| compound | symmetry | functional | magnetic moment per atom [μB/atom] |
|---|---|---|---|
| B2 HfNi | Pm-3m | DFT-r2SCAN | 0.00 |